Calculated properties

SG4 gives CuAlSeTe (Cc) an average volume per atom of 23.8 Å^3/atom.